Formula  Symmetry  Case  Method  Remark  Result  expt.
orthorhombic W-Mo-Ir-Co compound WMoIrCo5  Amm2  -  DFT-r2SCAN  -  lattice parameter a 4.173 Å; b-axis length 5.193 Å; c lattice constant 8.898 Å; mass density 13.20 g/cm³; avg. NN distance rNN 2.512 Å; mean nearest-neighbour (NN) distance of cobalt for a coordination number of 12 2.569 Å  -
monoclinic LaYO3 (lanthanum yttrium oxide)  P21/m  (010) face, 7.5 Å thin film  vdW-DF-C09  -  IP 4.17 eV  -
tetragonal Hf2Zr4Ni3Pt3Ge6  P-4m2  -  DFT-PBEsol  -  volume per atom 17.8 A^3/atom  -
trigonal Y-Pd-Al compound YPdAl  P31m  neutral Pd vacancy (V(Pd)) (next to 3 Al and 6 Y), relative to the pure elements, supercell of 27 atoms  PET-OMat-S (machine-learned potential)  -  E_f 2.20 eV  -
rhombohedral InGaS3 (indium gallium sulfide)  R3c  (11-20) face, 6.4 Å thin film  PBEsol+D3(BJ)  -  conduction band minimum below the vacuum level 4.81 eV  -
monoclinic InGa5Te6 (indium gallium telluride)  Cm  two-dimensional crystal, 1-layer slab  rev-vdW-DF2  -  formation energy from the elements -0.25 eV per atom  -
NbS2 (niobium sulfide)  -  neutral Nb-on-S antisite (Nb(S)) in a sheet, calculated in a cell of 36 atoms  DFT-r2SCAN  -  vertical height h between the lowest and highest atoms 3.682 Å; mean outward displacement of first-shell atoms from the defect site 0.066 Å; displacement d_max of the most displaced host atom 0.180 Å  -
monoclinic TiGeSi(001) surface  C2/c  10.9 Å thin film  DFT-PBE  -  DOS near EF (about ±0.2 eV) 0.685 states/eV per atom  -
PtNiGeSi  Pmn21  (100) surface, 3.5 Å film  DFT-PBE  -  DOS near EF (about ±0.2 eV) 0.570 states/eV per atom  -
tetragonal Ta-Nb-Al compound TaNbAl6  P4/mmm  W dopant on a Nb site (W(Nb)), 1 out of 4  revPBE  -  DOS near EF (about ±0.4 eV) 0.176 states/eV per atom  -
HfTi2Si3O12  P1  -  DFT-PBEsol  -  formation energy referenced to the P2 phases of TiSiO4 and HfSiO4 1.287 meV per atom  -
trigonal GeSi4C  P3m1  -  DFT-r2SCAN  -  DOS near EF (about ±0.4 eV) 0.079 states/eV per atom  -
rhombohedral InS (indium sulfide)  R3m  two-dimensional crystal, 1-layer slab  PET-MAD-S 1.6+D3(BJ) (machine-learned potential)  -  formation energy from the elements -0.70 eV per atom  -
orthorhombic MgHfB4 (magnesium hafnium boride)  Pmmm  Cd dopant on a Mg site (Cd(Mg)), 1 out of 4  DFT-r2SCAN  -  DOS near EF (about ±0.4 eV) 0.188 states/eV per atom  -
rhombohedral Nb-W-Mo compound NbW3Mo3  R3m  neutral Nb vacancy (V(Nb)), relative to the pure elements, supercell of 28 atoms  SevenNet-0 (machine-learned potential)  -  E_f 3.02 eV  -
Fe3Co2Pt  P2/m  (100) surface, 19.0 Å film  DFT-PBE  -  E_surf 1.77 J m⁻²  -
GeSiO4  Pmmm  -  MACE-MPA-0 (machine-learned potential)  -  volume per atom 8.9 A^3/atom  -
rhombohedral TaNbC2 (tantalum niobium carbide)  R-3m  -  MACE-MPA-0 (machine-learned potential)  -  volume per atom 11.3 A^3/atom  -
BaSrF2I2  -  two-dimensional crystal  PBE+D3(BJ)  doubtful: it includes the strain energy of another functional's geometry  E_mix (reference: SrFI and BaFI sheets of the same type) 10.40 meV per atom  -
monoclinic PtPdSi2 (platinum palladium silicide)  P21/m  neutral Pd-on-Si antisite (Pd(Si)) (site 2 of 2), -3% biaxial strain in the (010) plane of the ordered structure, 32-atom supercell  DFT-r2SCAN  -  DOS near EF (about ±0.4 eV) 0.245 states/eV per atom  -
MgGeO3  C2/m  -  PBE+D3(BJ)  -  hole effective mass (harmonic mean over directions) 2.932 mₑ  -
orthorhombic Ta2O5 (tantalum oxide)  Pmmn  -  HSE06@PBE  -  theoretical energy band gap 4.10 eV  Ta2O5 (phase not stated): band gap 3.9 eV
rhombohedral CrCl3  -  two-dimensional crystal, 2-layer stack  DFT-HSE06  -  largest atomic spin magnetic moment 3.006 μ_B  -
orthorhombic HfVO4 (hafnium vanadium oxide)  Pmc21  -  LDA+U  -  net spin moment 0.17 Bohr magnetons per atom  -